First-principles data

Calculations on orthorhombic LiS₂Sb (Pnma, No. 62) with MACE-MPA-0+D3(BJ) (machine-learned potential) yield a K_0 of 38 GPa.